Computed values

(0001) facet of LaF3, ligand transfer F* + TiBr4 → Br* + TiFBr3, which hands Br to a top La atom (originally bonded to 9 F), lateral cell area of 1.33 nm² by r²SCAN+rVV10 (remark: other bonds change too; the saddle may be that of another motion) -> atomic charge of the reacting La atom at the transition state from Bader analysis 2.36 e, atomic charge of the reacting F atom at the transition state from Bader analysis -0.75 e, atomic charge of the reacting Ti atom at the transition state from Bader analysis 2.10 e, atomic charge of the reacting Br atom at the transition state from Bader analysis -0.59 e